First-principles data

Formula  Symmetry  Functional  Result
ordered Mg1.5Zn0.5Rh  Cmmm  DFT-r2SCAN  Rh 4d electron count per atom (filled states) 8.9; EF-referenced center of mass of the occupied Rh 4d partial DOS -2.21 eV; Zn 3d electron count per atom (filled states) 10; EF-referenced center of mass of the occupied Zn 3d partial DOS -7.72 eV
AgAu14Bi  P4/mmm  DFT-r2SCAN  Ag 4d electron count per atom (filled states) 9.9; EF-referenced center of mass of the occupied Ag 4d partial DOS -4.47 eV; Au 5d electron count per atom (filled states) 9.8; EF-referenced center of mass of the occupied Au 5d partial DOS -4.26 eV; Bi 6s electron count per atom (filled states) 1.9; EF-referenced center of mass of the occupied Bi 6s partial DOS -11.04 eV
LaFe9Si4  I4/mcm  DFT-r2SCAN  La 5d electron count per atom (filled states) 2.4; EF-referenced center of mass of the occupied La 5d partial DOS -2.57 eV; La 4f electron count per atom (filled states) 0.2; EF-referenced center of mass of the occupied La 4f partial DOS -1.74 eV; Fe 3d electron count per atom (filled states) 6.8; EF-referenced center of mass of the occupied Fe 3d partial DOS -2.67 eV
Tl3Pr2TbS6  C2/m  r²SCAN+rVV10  Tl 6s electron count per atom (filled states) 1.9; VBM-referenced center of mass of the occupied Tl 6s partial DOS -4.49 eV; Tl 6p electron count per atom (filled states) 0.9; Pr 5d electron count per atom (filled states) 1.8; Tb 5d electron count per atom (filled states) 1.8; S 3p electron count per atom (filled states) 4.7
Cs5Nb2S4Cl9  Immm  r²SCAN+rVV10  Cs 5p electron count per atom (filled states) 6.0; VBM-referenced center of mass of the occupied Cs 5p partial DOS -7.78 eV; Nb 4d electron count per atom (filled states) 3.8; S 3p electron count per atom (filled states) 4.2; Cl 3p electron count per atom (filled states) 5.6; VBM-referenced center of mass of the occupied Cl 3p partial DOS -2.80 eV
Lu5Si3O  I4/mcm  DFT-r2SCAN  Lu 5d electron count per atom (filled states) 2.0; EF-referenced center of mass of the occupied Lu 5d partial DOS -3.11 eV; Lu 4f electron count per atom (filled states) 14; EF-referenced center of mass of the occupied Lu 4f partial DOS -5.13 eV; Si 3p electron count per atom (filled states) 3.1; EF-referenced center of mass of the occupied Si 3p partial DOS -2.60 eV
Sc6BTe5  C2/m  DFT-r2SCAN  Sc 3d electron count per atom (filled states) 1.8; EF-referenced center of mass of the occupied Sc 3d partial DOS -2.47 eV; B 2p electron count per atom (filled states) 2.9; EF-referenced center of mass of the occupied B 2p partial DOS -1.77 eV; Te 5s electron count per atom (filled states) 1.7; EF-referenced center of mass of the occupied Te 5s partial DOS -12.23 eV
LaCe3B24  P4/mmm  DFT-r2SCAN  Ce 4f electron count per atom (filled states) 1.3; EF-referenced center of mass of the occupied Ce 4f partial DOS -0.44 eV; B 2p electron count per atom (filled states) 2.4; EF-referenced center of mass of the occupied B 2p partial DOS -5.75 eV
Na3Bi2InS6  C2/m  DFT-r2SCAN  Bi 6s electron count per atom (filled states) 2.0; VBM-referenced center of mass of the occupied Bi 6s partial DOS -9.63 eV; Bi 6p electron count per atom (filled states) 2.1; In 5s electron count per atom (filled states) 0.9; VBM-referenced center of mass of the occupied In 5s partial DOS -5.92 eV; In 5p electron count per atom (filled states) 1.6
Ba2Mn(AsO4)2  P-1  r²SCAN+U  Ba 5p electron count per atom (filled states) 5.9; VBM-referenced center of mass of the occupied Ba 5p partial DOS -11.80 eV; Mn 3d electron count per atom (filled states) 5.2; VBM-referenced center of mass of the occupied Mn 3d partial DOS -2.80 eV; As 4s electron count per atom (filled states) 0.5; VBM-referenced center of mass of the occupied As 4s partial DOS -9.19 eV
La3ScIr8  R3m  DFT-r2SCAN  Ir 5d electron count per atom (filled states) 7.9; EF-referenced center of mass of the occupied Ir 5d partial DOS -2.83 eV
Cs2RbCa2F7  I4/mmm  DFT-r2SCAN  Cs 5p electron count per atom (filled states) 5.9; VBM-referenced center of mass of the occupied Cs 5p partial DOS -4.82 eV; Rb 4p electron count per atom (filled states) 6.0; VBM-referenced center of mass of the occupied Rb 4p partial DOS -7.26 eV; F 2p electron count per atom (filled states) 5.8; VBM-referenced center of mass of the occupied F 2p partial DOS -0.77 eV
LaNiRhSnSb  P4/nmm  DFT-r2SCAN  Rh 4d electron count per atom (filled states) 8.4; EF-referenced center of mass of the occupied Rh 4d partial DOS -2.46 eV; Sn 5s electron count per atom (filled states) 1.3; EF-referenced center of mass of the occupied Sn 5s partial DOS -7.94 eV; Sn 5p electron count per atom (filled states) 2.7; EF-referenced center of mass of the occupied Sn 5p partial DOS -2.93 eV
Y2Pd3Al9  C2/c  DFT-r2SCAN  Y 4d electron count per atom (filled states) 2.5; EF-referenced center of mass of the occupied Y 4d partial DOS -2.85 eV; Pd 4d electron count per atom (filled states) 9.3; EF-referenced center of mass of the occupied Pd 4d partial DOS -4.99 eV; Al 3p electron count per atom (filled states) 2.1; EF-referenced center of mass of the occupied Al 3p partial DOS -4.25 eV
BaAu4In6  P-6m2  DFT-r2SCAN  In 5p electron count per atom (filled states) 2.1; EF-referenced center of mass of the occupied In 5p partial DOS -3.65 eV
SrAu2Zn5  Immm  DFT-r2SCAN  Au 5d electron count per atom (filled states) 9.8; EF-referenced center of mass of the occupied Au 5d partial DOS -5.03 eV; Zn 3d electron count per atom (filled states) 10; EF-referenced center of mass of the occupied Zn 3d partial DOS -7.49 eV
TlNpO4  C2/c  DFT-r2SCAN  Np 5f electron count per atom (filled states) 3.6; VBM-referenced center of mass of the occupied Np 5f partial DOS -1.90 eV; O 2p electron count per atom (filled states) 4.4; VBM-referenced center of mass of the occupied O 2p partial DOS -2.28 eV
Ba5InGa5  P-6m2  DFT-r2SCAN  Ga 4s electron count per atom (filled states) 1.2; EF-referenced center of mass of the occupied Ga 4s partial DOS -6.16 eV; Ga 4p electron count per atom (filled states) 2.5; EF-referenced center of mass of the occupied Ga 4p partial DOS -2.64 eV
La2Ni9Al16  Immm  DFT-r2SCAN  Al 3p electron count per atom (filled states) 2.3; EF-referenced center of mass of the occupied Al 3p partial DOS -3.82 eV
PtAsBr  P4_2/mmc  r²SCAN+rVV10  Br 4p electron count per atom (filled states) 5.4; EF-referenced center of mass of the occupied Br 4p partial DOS -2.75 eV
Ca2Cu3Al5  Ibam  DFT-r2SCAN  Cu 3d electron count per atom (filled states) 9.7; EF-referenced center of mass of the occupied Cu 3d partial DOS -3.50 eV; Al 3p electron count per atom (filled states) 2.6; EF-referenced center of mass of the occupied Al 3p partial DOS -2.73 eV
NbPdAu  I4mm  DFT-r2SCAN  Nb 4d electron count per atom (filled states) 4.2; EF-referenced center of mass of the occupied Nb 4d partial DOS -2.40 eV; Pd 4d electron count per atom (filled states) 9.2; EF-referenced center of mass of the occupied Pd 4d partial DOS -3.22 eV; Au 5d electron count per atom (filled states) 9.6; EF-referenced center of mass of the occupied Au 5d partial DOS -5.02 eV
Nb4V2Si3C3  C2/c  DFT-r2SCAN  C 2p electron count per atom (filled states) 3.2; EF-referenced center of mass of the occupied C 2p partial DOS -4.62 eV
TiZnAl  P-6m2  DFT-r2SCAN  Ti 3d electron count per atom (filled states) 3.1; EF-referenced center of mass of the occupied Ti 3d partial DOS -1.52 eV; Zn 3d electron count per atom (filled states) 9.9; EF-referenced center of mass of the occupied Zn 3d partial DOS -7.71 eV; Al 3p electron count per atom (filled states) 2.9; EF-referenced center of mass of the occupied Al 3p partial DOS -3.28 eV